{"formula": "reaction Al(C2H5)3* → Al(C2H5)2* + C2H5* on Al/Ni-terminated NiAl(110) precovered with 1.8 (Cp) per nm²", "case": "1.64 nm² cell", "xc": "harmonic transition-state theory on optB88-vdW//rev-vdW-DF2", "remark": "the same calculation in rev-vdW-DF2 missed its lab check on clean surfaces' barriers; only an estimate, as no saddle converged; may be too fast, as any rise to the separated fragments isn't counted", "log₁₀ of the forward rate constant kf (s⁻¹) at 200 °C": 10.8, "log₁₀ of the forward rate constant kf (s⁻¹) at 300 °C": 11.1, "log₁₀ of the forward rate constant kf (s⁻¹) at 400 °C": 11.3, "common logarithm of the reaction probability per surface collision from the gas phase at 300 °C, layer blocking not included": 0.0}
{"formula": "gas-phase reaction Al(tBu)3 + H2O → Al(tBu)2(OH) + isobutane", "xc": "r²SCAN-D4//PBE0-D3(BJ)", "remark": "not checked against measurements", "reaction enthalpy change, ΔH_rxn (298 K) [kJ/mol]": -178.8}
{"formula": "amorphous ternary oxide containing gallium and zinc in a mole ratio of 1 to 2", "case": "Ga atom (neighbours O at 1.84, 1.84, 1.85 and 1.86 Å; nearest metal Zn at 2.76 Å), defect-free, quenched sample 1", "xc": "r2SCAN meta-GGA", "remark": "not checked against measurements; a learned potential made the glass", "Ga 1s XPS binding energy shift (initial-state approximation) referenced to the mean of all Ga sites in the defect-free film [eV]": -0.07}
{"formula": "electron-impact ion-pair formation from gas-phase AlHCl giving AlCl⁺ and H⁻", "xc": "PBE0-D3(BJ)//ωB97X-D3(BJ)", "remark": "not checked against measurements", "0 K thermochemical limit for the reaction [eV]": 10.09}
{"formula": "[NbO(O2)(OH)3(H2O)]²⁻ in aqueous solution", "case": "pentagonal bipyramidal, singlet, ligand bound by 2 O; ligand, in any protonation state: peroxide", "xc": "ωB97M-V/SMD//B3LYP-D4 with 12 explicit outer waters", "total charge on the outer waters from IAO population analysis [e]": -0.51}
{"formula": "rutile TiO2", "case": "(101) film at +1% biaxial strain, space group P1, the ideal rutile cell's axes, single domain at 0 K and fixed strain", "xc": "DFT (PBEsol)", "remark": "the same calculation in r2SCAN+rVV10 missed its lab check; its symmetry isn't settled; undoped rutile TiO2 comes out much too soft", "through-thickness large-signal dielectric constant κ for a ±1 MV/cm field swing": 403, "out-of-plane ΔP at 1 MV/cm (stiffer polarity) [μC cm⁻²]": 35.57, "energy density ∫E dP on charging to 1 MV/cm in the stiffer of the two out-of-plane directions [J/cm³]": 11.90}
{"formula": "an isolated pair of neutral Fe and In atoms", "case": "lowest electronic state found, relative to the separate atoms", "xc": "scalar-relativistic MP2", "remark": "not checked against measurements", "energy relative to the separated atoms at R = 2.2 Å [eV]": 0.375, "energy relative to the separated atoms at R = 2.4 Å [eV]": -0.102}
{"formula": "Al3Hf2", "sg": "No. 43", "xc": "RPBE//rev-vdW-DF2", "heat of formation at 298 K from harmonic phonons [eV per atom]": -0.417}
{"formula": "Mg at the Σ11 (332)[1-10] symmetric tilt grain boundary in bcc Mo", "case": "most stable site, one solute atom per 0.93 nm²", "xc": "r2SCAN meta-GGA", "nearest Mo neighbour distance from the Mg solute [Å]": 2.78, "Bader charge on the Mg solute atom [e]": 1.56, "site volume of the Mg solute from Voronoi tessellation [Å3]": 17.7}
{"formula": "3C-carborundum", "case": "P interstitial (P_i)", "xc": "r²SCAN with HSE06 band edges", "remark": "a lower state may be missing", "lowest thermodynamically stable charge state [e]": 0.00}
{"formula": "gas-phase dissociation ZrCl4(NMe3) → ZrCl3(NMe3) + Cl", "xc": "B2GP-PLYP-D3(BJ)//ωB97X-D3(BJ)", "remark": "not checked against measurements", "energy required to break the bond at T = 0 K [eV]": 4.76}
{"formula": "a-SiO2 slab with 4.1 surface OH per nm²", "case": "reaction O-H* + HfCl4 → O-HfCl3* + HCl at a full inhibitor layer of trimethoxy(phenyl)silane (bound by SiPh(OMe)3 + H* → SiC8H11O2* + CH4O; 2.1 per nm²), less one molecule per cell,, 1.45 nm² cell", "xc": "optB88-vdW//r²SCAN+rVV10", "remark": "not checked against measurements; one patch of a glass that a learned potential made; the reference layer relaxed to a lower form; the slab has a lower form", "saddle-point energy relative to the isolated reactants [eV]": -0.78, "reaction barrier from the adsorbed state [eV]": 0.67, "shift of the transition-state energy by the inhibitor, inhibited less uninhibited surface, each at its best site [eV]": -0.09, "reaction energy from the separated reactants to the adsorbed products [eV]": -1.08, "ΔEr for non-interacting reactants going to non-interacting products [eV]": -0.65}
{"formula": "gas-phase dissociative ionization e⁻ + ZrF3(NMe2) → ZrF2(NMe2) + F⁺ + 2 e⁻", "xc": "B2GP-PLYP-D3(BJ)//ωB97X-D3(BJ)", "remark": "not checked against measurements", "0 K thermochemical limit for the reaction [eV]": 24.01}
{"formula": "a-Ta2O5 slab with 4.7 surface OH per nm²", "case": "reaction [C2H5O]* + MoCl5 → Cl* + [C2H5O]MoCl4 at a full inhibitor layer of ethanol (bound by EtOH + OH* → C2H5O* + H2O; 4.7 per nm²), less one molecule per cell,, 1.27 nm² cell", "xc": "r²SCAN+rVV10", "remark": "not checked against measurements; one patch of a glass that a learned potential made; the separated products may be too high; the slab has a lower form", "ΔEr for non-interacting reactants going to non-interacting products [eV]": -0.34}
{"formula": "vapor-phase elimination of atomic H from HO2 to give O2", "case": "parent molecule: hydroperoxyl radical", "xc": "CCSD(T)//ωB97X-D3(BJ)", "remark": "not checked against measurements", "energy required to break the bond at T = 0 K [eV]": 2.05}
{"formula": "a (100) superlattice of rutile TiO2 and SnO2", "case": "2 and 1 cation planes in turn, stress-free, space group Pnn2, the ideal rutile cell's axes", "xc": "DFT (PBEsol)", "remark": "the same calculation in r2SCAN+rVV10 missed its lab check; the rutile cell can't hold a distortion that may lower it; functionals disagree on how polar it is; the cell is polar, so this may be a frozen ferroelectric's response; undoped rutile TiO2 comes out much too soft", "ω_soft (E ∥ a) [1/cm]": 222, "polar soft-mode frequency ωSM along b [1/cm]": 211, "polar soft-mode frequency ωSM along c [1/cm]": 112, "fractional soft-mode contribution to ε_ion along a": 0.53, "relative contribution of the soft mode to the lattice dielectric constant along b": 0.45, "soft-mode fraction of the ionic dielectric tensor component ε_ion,cc": 0.53}
{"formula": "bare TiN(100) surface", "case": "reaction [C2H3O2]* + Ru(EtCp)(dmpd) → dmpd* + [C2H3O2]Ru(EtCp)* (Ru(EtCp)(dmpd) = (2,4-dimethylpentadienyl)(ethylcyclopentadienyl)ruthenium) at a full inhibitor layer of acetic acid (bound by AcOH → C2H3O2* + ½ H2; 5.6 per nm²), 1.78 nm² cell, gas at 10 Pa", "xc": "transition-state theory on rev-vdW-DF2//r²SCAN+rVV10", "remark": "not checked against measurements; from a constrained structure, not a true saddle; its electronic state is in doubt; the final products' energy is unknown; with estimated vibrations", "log10 of the net rate per site in s⁻¹ at 150 °C, for this reaction in the absence of competing ones": -65.8, "log10 of the net rate per site in s⁻¹ at 250 °C, for this reaction in the absence of competing ones": -53.5, "log10 of the net rate per site in s⁻¹ at 350 °C, for this reaction in the absence of competing ones": -45.2}
{"formula": "2H-aluminium nitride", "case": "Na interstitial (Na_i), in the growth that favours it most, with chemical potentials relative to the elements of 0 eV for Na", "xc": "r²SCAN with HSE06 band edges", "remark": "a lower state may be missing; not checked against measurements", "ΔEf(q = +1) with the Fermi energy at the VBM [eV]": 1.87, "defect formation enthalpy with the Fermi energy at midgap [eV]": 4.67}
{"formula": "SiF4 adsorbed on bare rutile-phase SnO2(110)", "case": "coverage 0.78 per nm², intact", "xc": "r²SCAN+rVV10", "remark": "not checked against measurements; depends on the slab's thickness; at best metastable, as a reacted form is lower in r2SCAN+rVV10", "binding energy to the surface (negative if bound) [eV]": -0.98}
{"formula": "CH3C(CH3)N* → CH3C(CH2)N* + H* on the Si-terminated TaSi2(10-12) surface", "xc": "harmonic transition-state theory on r²SCAN+rVV10//rev-vdW-DF2", "remark": "the same calculation in rev-vdW-DF2 missed its lab check on barriers", "log₁₀ of the forward rate constant kf (s⁻¹) at 200 °C": 0.7, "log₁₀ of the forward rate constant kf (s⁻¹) at 300 °C": 2.7, "log₁₀ of the forward rate constant kf (s⁻¹) at 400 °C": 4.1}
{"formula": "Br⁻ production by DEA to gas-phase TiBr2 with TiBr as the neutral fragment", "xc": "r²SCAN-D4//ωB97X-D3(BJ)", "remark": "not checked against measurements", "0 K thermochemical limit for the reaction [eV]": 1.04}
{"formula": "[VF5(H2O)]²⁻ in aqueous solution", "case": "octahedral, triplet", "xc": "B3LYP-D4/C-PCM with no outer waters", "shortest bonded V–F distance [Å]": 1.930, "largest vanadium–fluorine bond distance [Å]": 1.971, "r(V–O_water) [Å]": 2.207}
{"formula": "a-Al2O3 slab with 7.2 surface OH per nm²", "case": "reaction O-H* + Mo(NtBu)2(NMe2)2 → O-Mo(NtBu)2(NMe2)* + HNMe2 (Mo(NtBu)2(NMe2)2 = bis(tert-butylimido)bis(dimethylamido)molybdenum) at a full inhibitor layer of ethanol (bound by EtOH + OH* → C2H5O* + H2O; 5.4 per nm²), 1.11 nm² cell, gas at 10 Pa", "xc": "transition-state theory on rev-vdW-DF2//r²SCAN+rVV10", "remark": "not checked against measurements; a surface atom is drawn up, over an unknown barrier; an unconfirmed saddle; crowded by its periodic images; one patch of a glass that a learned potential made; the slab has a lower form; with estimated vibrations", "log10 of the first-order rate constant for reaction of the adsorbed species, in s⁻¹, at 250 °C": -16.4}
{"formula": "Σ19 [-111](532) symmetric tilt boundary in face-centred cubic Rh", "xc": "r2SCAN meta-GGA", "remark": "not checked against measurements", "ideal work of separation [J m-2]": 3.96}